Compound  Space group  Method  Magnetization M [μB per atom]
trigonal Al4B7Cd  P-3m1  DFT-r2SCAN  0.00